According to rMS-RPBEl, a sheet of Ni3GaTe2 (two layers, turned 180°, Te over Te) has an E_vac − EF of 4.17 eV. At the LDA level, a 2D sheet of CoSe (two layers, turned 180°, Se over Co) shows an E_vac − EF of 4.39 eV.